hexagonal 2H-WS2 (P63/mmc) with S sites 1% occupied by F (3.7×10²⁰ dopants/cm³), bulk layered crystal, periodic array of neutral dopants, at the undoped r2SCAN+rVV10 lattice, site symmetry m, no spin-orbit coupling / r2SCAN on r2SCAN+rVV10 geometries (remark: not checked against measurements; another form is close in energy, and other methods may prefer it; the conduction band edge is ill-defined) / doping-induced shift of the lowest sublevel of the split Ec (minority spin, ↓) -0.066 eV / spectral weight of the lowest level of the split conduction band edge (minority spin) 30 % / change in energy with doping of the next-to-lowest level split from the bottom of the conduction band, for minority spin 0.016 eV / minority-spin spectral weight of the second-lowest level of the split conduction band edge 63 %
(101)-oriented alpha-cristobalite SiO2 with 4.9 Q3 Si-OH surface sites per nm², band of the rock of CH3 bonded to Si (the highest in wavenumber of 3 such; 3 modes per cell) at the reacting site before the step O-SiMe3* + InMe3 → O-InMe2* + SiMe4 (earlier: SiMe3(NMe2) binds at O-H and loses NMe2 as HNMe2), 1.6 nm² cell / PBEsol (remark: not checked against measurements; rough, from few k-points) / total in-plane IR intensity per cell (both components added) 370 km/mol
dissociation of Al(acac)(CH3)* into Al(CH3)* and acac* (acac = acetylacetonate) at Mo(111), acac: acetylacetonate / RPBE//rev-vdW-DF2 / activation energy from the adsorbed reactant 1.47 eV
ordered Hf0.5Zr0.5O2 (space group Pc), C-H pair (C_O–H_i), on the O site with 2 Hf + 2 Zr neighbours at a mean 2.19 Å, net spin 1 μB at charge -2 and 0 μB at charge -3, in a metastable form at charge -2 / r2SCAN + one-dimensional multiphonon theory with HSE06 coupling (remark: one charge is never the lowest (negative U); the host also self-traps holes; from an extrapolated curve; other routes probably dominate; such values missed their lab check badly, and real capture can be far faster) / direct multiphonon-emission cross section for valence-band hole capture at room temperature, q = -3 6.7e-20 cm²
α-Al2O3, C-Ca pair (C_O–Ca_Al), charge 0, spin 1/2, about C1 symmetry, nucleus: C with 1 O at 1.51 Å, 3 Al at 1.91 to 2.14 Å and 1 Ca at 2.31 Å, part of the defect and with the most spin / HSE06 (remark: this charge is never the stable one) / isotropic ¹³C hyperfine coupling constant 55.4 MHz / ¹³C anisotropic hyperfine parameter b (A∥ = a + 2b) 67.7 MHz / Voronoi atomic spin population ρ 0.635 electrons / atomic s spin population ρs (PAW sphere) 0.020 electrons / PAW-sphere p spin population of the atom 0.361 electrons
Si30C10O55H30 model of organosilicate glass (SiCOH) with a methyl-to-silicon ratio of 1:3, reaction Si-O + H2S → Si-SH + H-O of one molecule with one Si-O bond, lowest found in a search over such bonds / r2SCAN on r2SCAN+rVV10 geometries (remark: the same calculation in r2SCAN+rVV10 missed its lab check on reaction energies; the glass is a bond-switching model) / ΔE_rxn (vs. free molecule + empty glass, negative = favourable) 0.19 eV
the reaction Al(C2H5)3* → Al(C2H5)2* + C2H5* on Al/Ni-terminated NiAl(110) precovered with 2.4 acac per nm², 1.64 nm² cell, acac: acetylacetonate / optB88-vdW//rev-vdW-DF2 (remark: the same calculation in rev-vdW-DF2 missed its lab check on clean surfaces' barriers; it binds differently on the clean surface; the clean surface's cell may differ in width) / ΔΔE_TS (covered − clean, each vs. gas phase) 1.01 eV
wurtzite GaN (space group P63mc), Ga-site Ir, charge -1, spin 3/2, about C3v symmetry, nucleus: Ga with 4 N at 1.93 to 1.95 Å, 6.38 Å from the atom with the most spin, mean of 6 alike / r2SCAN on HSE06 geometries (remark: the sign means little, as η is near 1) / nuclear quadrupole coupling constant (NQCC) of gallium-69 -3.91 MHz
beta-Si3N4, P-P pair (P_Si–P_Si), net spin 1 μB at charge +1 and 0 μB at charge 0, in a metastable form at charge +1 / r2SCAN (remark: it has rearranged away from the named sites; one charge is never the lowest (negative U); such values missed their lab check) / 0 K emission peak width (FWHM) for capture of a CBM electron by the +1 charge state 0.71 eV
2H-MoS2 (P63/mmc) with Sb on 2.08% of the S sites (7.7×10²⁰ cm⁻³), bulk layered crystal, periodic array of neutral dopants, at the undoped r2SCAN+rVV10 lattice / r2SCAN on r2SCAN+rVV10 geometries (remark: not checked against measurements) / spin-orbit-induced change in the band-filling energy Ev − EF of the undoped host at equivalent rigid-band hole doping 0.000 eV
amorphous 1:3:2 indium-gallium-zinc oxide, O atom (neighbours Ga at 1.82 Å (which has 4 O), Ga at 1.92 Å (4 O), Zn at 1.99 Å (4 O)), defect-free, quenched sample 5, 1 eV broadening, energy scale calibrated to ZnO's measured peak / LAK with a full core hole on r2SCAN geometries (remark: such values missed their lab check; a learned potential made the glass) / O K-edge XANES onset energy at σ = 0.25 Mb 532.27 eV / centroid energy of the O K-edge absorption spectrum between 528 and 548 eV 538.83 eV / O K-edge XANES peak energy (peak 1 of 3) 534.1 eV / position of the 2nd of 3 oxygen K-edge absorption peaks 537.9 eV / O K-edge absorption peak energy (3rd of 3 peaks) 541.4 eV
H at an interstitial site of a-InGaSnZnO (In:Ga:Sn:Zn = 2:1:1:2), 145-atom sample no. 3, Fermi level at the conduction band minimum, against ½H2 / HSE06 (relaxed in HSE06) (remark: a learned potential made the glass; not checked against measurements; includes a lasting rearrangement of the glass) / minimum E_form over sites (q = -1, hydroxyl next to 2 trapped electrons) -0.34 eV